the reaction Ni(acac)* + H* → Ni* + Hacac* on Ni/Si-terminated NiSi(010) (axes b < a < c) (Hacac: acetylacetone (enol), acac: acetylacetonate) was studied in rev-vdW-DF2 (remark: the saddle is only one stage's, and another may be higher; DFT didn't follow the whole path), where its Ni-C bond length in the transition state (breaking bond) equals 2.07 Å, its d(O–H) at the transition state for the incipient bond equals 1.46 Å, its transition-state imaginary-mode wavenumber with immobile slab atoms, sign dropped equals 972 cm^-1, its net QTAIM charge on the adsorbate in the transition state equals -0.98 e and its ZPE correction to Ea,fwd equals -0.11 eV.